Simulation summary

DFT-r2SCAN gives trigonal Nb₂MoReSe₈ in P3m1 (-2% biaxial strain in the (0001) plane) a calculated band gap of 0.00 eV.
DFT-PBEsol gives tetragonal FeRh₇ in I4/mmm a crystal density of 12.12 g cm⁻³, a nearest-neighbor distance averaged over all atoms of 2.647 Å, an a of 3.765 Å, a unit-cell parameter c of 15.01 Å and an average distance from the Rh site to its 12 nearest neighbors of 2.661 Å.
DFT-r2SCAN gives trigonal ZrTaC₂ in P3̄m1 a bulk elastic modulus of 281 GPa.
DFT-r2SCAN gives rhombohedral VCo₃Se₆ in R3̄ a maximum site-projected spin moment of 1.815 μB.
DFT-HSE06 predicts that triclinic LiAgHgSnS₃Te in P1 has a calculated band gap of 1.31 eV.
M11 predicts that Sr2TaNO3 in Immm (at 4 GPa) has a calculated Eg^dir of 7.046 eV.
DFT-PBEsol gives stannite-type Cu₂ZnSiTe₄ a formation energy per atom of -0.14 eV/atom.
v2-sregTM predicts that tetragonal Ir₂Pd₂SbAs in P4mm has an electronic density of states near the Fermi level (within about 0.2 eV) of 0.153 states/eV per atom.
RPA@PBEsol gives TiCu2Al in P4/mmm (remark: doubtful: it includes the strain energy of another functional's geometry) a formation energy per atom of -0.20 eV/atom.
DFT-r2SCAN gives hexagonal Ag₁₂Al₅Sn in P6̄2m (remark: doubtful: the k-mesh, or the interpolation on it, may be too coarse) an a of 7.765 Å and a unit-cell parameter c of 5.883 Å.
evGW@r²SCAN gives monoclinic Y₆ScInN₈ in P2/m an energy at which optical absorption first reaches 10 per micrometre of 2.012 eV, a reflectance R at λ = 589 nm of 29.56 %, an optical constant n at 589 nm of 3.273, a k (589 nm) of 0.570, an optical constant n at 193 nm of 2.527 and a k (193 nm) of 1.276.
revTPSS predicts that Fe7Al in Fm-3m has a total magnetic moment per atom of 2.21 μB per atom.
rev-vdW-DF2 gives monoclinic Mn₂Fe₅Ni₃ in P2/m (remark: doubtful) a calculated band gap of 0.00 eV.
MACE-MPA-0 (machine-learned potential) gives orthorhombic RbNa₂Bi in Pmmn (remark: without LO-TO splitting) a highest phonon wavenumber at q = 0 (without LO–TO splitting) of 168 cm⁻¹.
DFT-r2SCAN predicts that orthorhombic Cu₂CrSiSe₄ in Pmn2₁ (+2.4% biaxial strain in the (100) plane) has an a of 7.836 Å, a b-axis lattice constant of 6.677 Å, a unit-cell parameter c of 6.717 Å, a crystal density of 4.943 g cm⁻³, a nearest-neighbor distance averaged over all atoms of 2.362 Å and a smallest first-neighbour distance of silicon of 2.304 Å.
DFT-r2SCAN gives In7Sn5 in Pmm2 a formation energy per atom of 0.10 eV/atom.
DFT-PBEsol predicts that rhombohedral PtAg in R3̄m (at 5 GPa) has a cell volume per atom of 15.2 Å³ per atom.
DFT (LDA) gives trigonal TiVNb₂S₈ in P3̄m1 a total magnetic moment per atom of 0.06 μB per atom.
DFT-PBEsol predicts that cubic NaAg₂AlF₆ in Fm3̄m has a harmonic average of the effective mass of holes over crystal directions of 3.417 mₑ.
DFT-HSE06 predicts that Ti2WSi3C6 in P3m1 (remark: doubtful: it includes the strain energy of another functional's geometry) has a formation energy per atom of -0.04 eV/atom.
DFT-HSE06 gives monoclinic Y₃Al₃In₂N₈ in P2/m a crystal density of 5.921 g cm⁻³, a nearest-neighbor distance averaged over all atoms of 2.103 Å, an a of 5.610 Å, a b-axis lattice constant of 3.227 Å, a unit-cell parameter c of 10.79 Å and a β angle of the conventional unit cell of 98.36 deg.
DFT-r2SCAN predicts that tetragonal SnHgZn₂S₄ in I4̄2m (-3% biaxial strain in the (001) plane) (remark: doubtful: two programs disagree under PBEsol) has an electron effective mass of 0.67 mₑ.
DFT-PBEsol predicts that tetragonal CrCoPt₆ in P4mm (+1% biaxial strain in the (001) plane) has an electronic density of states near the Fermi level (within about 0.4 eV) of 1.315 states/eV per atom, a maximum site-projected spin moment of 2.638 μB, an energy difference ΔE with respect to the unstrained lattice of 3.156 meV/atom and a mean in-plane stress σ∥ (positive = tensile) of 3.354 GPa.
rMS-RPBEl predicts that tetragonal BaAg₂AlS₄ in I4̄2m has an electronic density of states near the Fermi level (within about 0.2 eV) of 0.381 states/eV per atom.
DFT-PBEsol predicts that monoclinic InSeS in P2₁/c has a cell volume per atom of 25.4 Å³ per atom.
HLE16 gives orthorhombic Ga₆P₄SbAs in C222 (remark: doubtful) an average high-frequency dielectric constant of 9.635 and a static refractive index n(0) averaged over directions of 3.104.
HSE03 predicts that Pt6NiBi in P4/mmm (remark: doubtful: the run may have ended in a false, metastable or unconverged electronic or spin state) has a total magnetic moment per atom of 0.27 μB per atom.
SevenNet-0 (machine-learned potential) gives rhombohedral Hf₃Ge₂SiN₈ in R3m (remark: without LO-TO splitting) a highest phonon wavenumber at q = 0 (without LO–TO splitting) of 828 cm⁻¹.
DFT-r2SCAN predicts that monoclinic Sc₅SiSeS₃ in Cm (-3.6% biaxial strain in the (010) plane, other dimensions held) (remark: doubtful) has an energy difference ΔE with respect to the unstrained lattice of 42.13 meV/atom.
HSE06+BSE gives tetragonal SiS₂ in I4̄2d (at 3 GPa) a refractive index n at 589 nm with electron-hole interaction of 2.509.
DFT-r2SCAN predicts that Pd3Se2 in R32 has a stiffness matrix element C33 of 151.0 GPa, a stiffness matrix element C44 of 34.71 GPa, a polycrystalline Poisson's ratio ν (Hill average) of 0.350, a longitudinal wave speed cL in a polycrystal of 4.120 km/s, a transverse elastic wave velocity in the polycrystal of 1.980 km/s and a Debye temperature from elastic constants of 248.8 K.
DFT-PBEsol predicts that hexagonal RbKLiSb in P6̄m2 has a cell volume per atom of 35.2 Å³ per atom.